Computed values

[DFT (r2SCAN)] HfNb4N5 (space group I4/m), (100) surface, 3.5 Å film: workfunction = 3.38 eV
[r2SCAN+D3(BJ)] (101̄0)-oriented Zr₂Ga surface (space group #194), d_slab = 4.2 Å: workfunction = 3.65 eV
[hybrid DFT (HSE06)] ScTlGeCl₆, (112̄0) thin film, around 10 Å in thickness, indices relative to the ordered structure's axes: calculated direct band gap = 4.217 eV
[hybrid DFT (HSE06)] (100)-oriented Pd₄BiAs₃ surface (space group #44), d_slab = 9.7 Å (remark: doubtful: it includes the strain energy of another functional's geometry): surface energy γ = 0.65 J m-2
[DFT (r2SCAN)] In₆N₄PAs (space group #156), O-on-N substitution (O_N) (site 3 of 4), 1 out of 12: ΔE_sub = -2.43 eV
[OFR2] Ca4Pt3 (space group R-3m), (10-11) surface, 12.4 Å film (remark: doubtful: it includes the strain energy of another functional's geometry): surface energy γ = 0.91 J m-2
[r2SCAN+D3(BJ)-ATM] Y₂TiPd₉ (space group #123), neutral Pd vacancy (V_Pd) (site 4 of 4), 24-atom host supercell: density of states within about 0.4 eV of the Fermi energy = 0.337 states/eV per atom
[DFT (r2SCAN)] Ca₂Ni₃ZnSi₄ (space group #21), Pd-on-Ni substitution (Pd_Ni) (4-fold site), 1 out of 9: density of states within about 0.4 eV of the Fermi energy = 0.406 states/eV per atom